First-principles data

Formula	Space group	Theory	Result
Ta7BiO19	P-6c2	r2SCAN+rVV10	formation energy -3.00 eV atom⁻¹
WLa6O12	R-3	Boltzmann equation in r2SCAN	off-diagonal share of the lattice thermal conductivity at 300 K from r2SCAN Boltzmann transport 12.00 %; ratio of maximum to minimum directional lattice thermal conductivity at 300 K from the Boltzmann transport equation with the r2SCAN functional 1.23; κ_lat along the lowest-conductivity axis (T = 300 K, BTE, r²SCAN) 3.25 W/m·K; mean phonon Γ/ω at 300 K (r2SCAN BTE) 2.80 %; average κL (r2SCAN, 300 K) 3.5 W/m·K